At the r²SCAN level, one Cl atom replacing one O atom in a-InGaZnO₄ (site average) (remark: a learned potential made the glass; not checked against measurements) shows a reaction energy of filling the O vacancy (negative if favourable) (from ½Cl2, charge 0 when empty and +1 when filled, Fermi level at the conduction band minimum) of -2.19 eV and a reaction energy of filling the O vacancy (negative if favourable) (from ½Cl2, charge +2 when empty and +1 when filled, Fermi level at the conduction band minimum) of -1.89 eV.